First-principles data

Calculations on a substrate-free film of 6 cation layers cut parallel to (10-10) from a wurtzite-type GaN crystal (P63mc) (p(2×1), clean surfaces, 1 In on Ga sites per 33 Å², dopants one cation layer below the surface) with r2SCAN+rVV10 (remark: not checked against measurements) yield a mean effective coordination number (ECoN) of In of 3.9, a mean In bond distance of 2.125 Å, an average Bader charge of In of 1.54 e and a mean Δ(bond vector) far from dopants of 0.00 Å. Calculations on a free-standing (001) slab of polar orthorhombic (Pca21) Hf0.5Zr0.5O2 with 6 cation layers (P ∥ c, Hf/Zr layer-ordered, 1×2 supercell, passivated by 2 OH⁻ on the +P face and 2 H⁺ on the −P face, 2 In_Hf + 1 V_O per 53 Å², dopants in the top cation layer of the −P face) with r2SCAN+rVV10 (remark: not checked against measurements; includes a lasting rearrangement of the host) yield a mean effective coordination number (ECoN) of In of 4.9, a mean In bond distance of 2.115 Å, an average Bader charge of In of 1.92 e, a shortest In–In distance of 3.69 Å, a closest In-to-O-vacancy distance of 2.46 Å and a mean Δ(bond vector) far from dopants of 0.01 Å.